Simulation summary

| Formula | Symmetry | Case | Theory | Remark | Result |
|---|---|---|---|---|---|
| amorphous SiO2 with 4.1 Si-CH3 per nm² | - | band of the symmetric Si-C stretch of CH3 bonded to Si (mixed with the rock of CH3 bonded to Si; motion of the slab's own bonds; one mode per cell), cell covering 1.5 square nanometres | r2SCAN+rVV10 | such values missed their lab check in r2SCAN+rVV10; one small patch, and a learned potential made the glass; less sure, as it couples to atoms that were held | band position (harmonic approximation) 695 cm⁻¹; harmonic freq. (deuterated, H → D) 595 cm⁻¹ |
| adsorbate-free Si(001)-(2x1) | - | band of the rock of SiH2 bonded to two Ge (one mode per cell) at the reacting site after the step SiH2(g) → SiH2* (at the two atoms of one dimer (bare Ge and bare Ge)), cell covering 2.4 square nanometres | r2SCAN+rVV10 | the product may have lower forms | band position (harmonic approximation) 404 cm⁻¹; harmonic freq. (deuterated, H → D) 317 cm⁻¹ |
| monoclinic HfO₂ | P2₁/c, no. 14 | Ta_Hf–C_O complex, charge -1, at a 4-fold site of O, C1 symmetry, local vibrational mode: the only one, mainly a stretch of Ta-C | RPBE at r2SCAN's lattice | its lab check passed, but had no case like this | harmonic wavenumber ν̃ 911 cm⁻¹ |
| β-Si₃N₄(0001) surface terminated with 6.0 NH₂ and 6.0 NH per nm² | - | band of the symmetric N-H stretch of hydrogen-bonded NH2 bonded to two Si (one mode per cell) at the reacting site after the step N-MoF5* + NH3 → N-MoF4(NH2)* + HF (earlier: MoF6 binds at N-H and loses F as HF; one surface proton had also moved), cell covering 1.5 square nanometres | r2SCAN+rVV10 | such values missed their lab check in r2SCAN+rVV10; the product may have lower forms | band position (harmonic approximation) 3129 cm⁻¹; harmonic freq. (deuterated, H → D) 2266 cm⁻¹ |
| bare α-Al2O3(0001) | - | band of the antisymmetric C-H stretch of CH3 bonded to N (one mode per cell) at the reacting site after the step SiMe3(NMe2) → SiMe3* + NMe2*, 1.4 nm² cell | r2SCAN+rVV10 | such values missed their lab check in r2SCAN+rVV10; the product may have lower forms | band position (harmonic approximation) 3045 cm⁻¹; Morse-estimated fundamental ν01 2915 cm⁻¹; harmonic freq. (deuterated, H → D) 2249 cm⁻¹ |